Compound	Case	Method	Remark	Vibrational frequency in the harmonic approximation [cm-1]
Si(001)-2×1 without spectator adsorbates	loss peak (mostly the Si-H stretch of SiH bonded to Ge and two Si) in the infrared difference spectrum (after less before, reacting groups only, field normal to the surface, 20 cm-1 line width) of the step H* + Cl* → HCl(g) (at the two atoms of one dimer (Si-H and Ge-Cl)), A_cell = 2.4 nm²	r2SCAN+rVV10	the product may have lower forms	2182